Simulation summary

Within r²SCAN, CdZn₄Se₅ (space group I4̄m2) is found to have a DOS effective mass md* of the conduction band of 0.12 m₀, a NC (300 K) of 1.1e+18 cm^-3, a gap to the next-higher conduction band of 1.65 eV, a valence-band hole effective mass of 0.73 m₀, a mh* (DOS) of 1.6 m₀ and an effective density of states for holes at T = 300 K of 5e+19 cm^-3. Within r²SCAN, SnNb(PO4)3 (space group R3c) is found to have a DOS effective mass md* of the conduction band of 6.6 m₀, a NC (300 K) of 4.2e+20 cm^-3, a gap to the next-higher conduction band of 0.02 eV, a valence-band hole effective mass of 4.8 m₀, a mh* (DOS) of 3.7 m₀ and an effective density of states for holes at T = 300 K of 1.8e+20 cm^-3. C30H30N2O16Y2 (space group P-1) was studied in r²SCAN+rVV10, where its DOS effective mass md* of the conduction band equals 13 m₀, its NC (300 K) equals 1.1e+21 cm^-3, its gap to the next-higher conduction band equals 0.15 eV, its valence-band hole effective mass equals 17 m₀, its mh* (DOS) equals 12 m₀ and its effective density of states for holes at T = 300 K equals 1e+21 cm^-3. Na3Dy3SnSe8 (space group R-3m) was studied in r²SCAN+rVV10, where its DOS effective mass md* of the conduction band equals 0.26 m₀, its NC (300 K) equals 3.3e+18 cm^-3, its gap to the next-higher conduction band equals 2.05 eV, its valence-band hole effective mass equals 0.78 m₀, its mh* (DOS) equals 1.7 m₀ and its effective density of states for holes at T = 300 K equals 5.6e+19 cm^-3.